Computed values

## C4 Si1 Ta4 Ti3 (space group #156), Nb incorporated on the Ta sublattice (site 1 of 4), 1 out of 16
DFT (PBEsol) results
N(E) within ~0.4 eV of E<sub>F</sub>: 0.481 states/eV per atom

## Ta2NbV2N5 (space group P3m1), Mo substituting for V (site 1 of 2), 1 in 8
DFT (PBEsol) results
N(E) within ~0.4 eV of E<sub>F</sub>: 0.125 states/eV per atom

## Cu3 Mg4 Rh1 (space group #123), Fe incorporated on the Rh sublattice, 1 out of 4
DFT (r2SCAN) results
N(E) within ~0.4 eV of E<sub>F</sub>: 0.368 states/eV per atom
spin polarization near E<sub>F</sub>: -6.26 %
total magnetic moment per cell: 3.08 Bohr magnetons
maximum local spin moment: 2.880 Bohr magnetons

## Ca1 Ga2 Mg5 (space group #71)
WC results
N(E) within ~0.4 eV of E<sub>F</sub>: 0.388 states/eV per atom

## In2 N1 Ni6 (space group #123), neutral H interstitial, 36-site supercell
DFT (r2SCAN) results
N(E) within ~0.4 eV of E<sub>F</sub>: 0.669 states/eV per atom

## C3 N4 Ti2 W5 (space group #156), O incorporated on the N sublattice (site 3 of 4), with 25% oxygen
v2-sregTM results
N(E) within ~0.4 eV of E<sub>F</sub>: 0.373 states/eV per atom

## Ge4 Mo3 Si4 Ta1 (space group #6)
DFT-LDA results
N(E) within ~0.4 eV of E<sub>F</sub>: 0.222 states/eV per atom

## Cu6 Pt1 Zn1 (space group #123), neutral Cu vacancy (site 1 of 2), 32-site supercell
hybrid DFT (HSE06) results
N(E) within ~0.4 eV of E<sub>F</sub>: 0.206 states/eV per atom

## C2 N4 Nb3 Zr3 (space group #99), Ta incorporated on the Nb sublattice (site 1 of 3), 1 out of 12
hybrid DFT (HSE06) results
N(E) within ~0.4 eV of E<sub>F</sub>: 0.289 states/eV per atom

## Mn1 Zn4 Zr1 (space group #216)
DFT-LDA results
N(E) within ~0.4 eV of E<sub>F</sub>: 0.415 states/eV per atom
spin polarization near E<sub>F</sub>: -78.46 %
Hill shear modulus: 80.24 GPa
E<sub>VRH</sub>: 203.3 GPa
stiffness matrix element C11: 253.7 GPa
stiffness matrix element C12: 91.50 GPa

## La2 P1 Te1 (space group #160), neutral interstitial Te, 28-site supercell
DFT (PBEsol) results
N(E) within ~0.4 eV of E<sub>F</sub>: 0.436 states/eV per atom

## Ru2 Ta1 Ti1 (space group #65), Nb incorporated on the Ti sublattice (site 2 of 2), 1 out of 6
DFT (PBEsol) results
N(E) within ~0.4 eV of E<sub>F</sub>: 0.832 states/eV per atom

## As3 Ba2 Bi1 Pd4 (space group #21), Cu incorporated on the Pd sublattice (site 2 of 3), 1 out of 12
HISS results
N(E) within ~0.4 eV of E<sub>F</sub>: 0.398 states/eV per atom

## Co1 Cu1 Ni2 (space group #119)
BEEF-vdW results
N(E) within ~0.4 eV of E<sub>F</sub>: 1.151 states/eV per atom
spin polarization near E<sub>F</sub>: -67.60 %
maximum local spin moment: 1.683 Bohr magnetons

## ruthenium monohydride (space group #225)
SG4 results
N(E) within ~0.4 eV of E<sub>F</sub>: 0.588 states/eV per atom

## Hf1 S2 Se2 Ti1 (space group #10), Sb incorporated on the Ti sublattice, 1 out of 4
r2SCAN+rVV10 results
N(E) within ~0.4 eV of E<sub>F</sub>: 0.204 states/eV per atom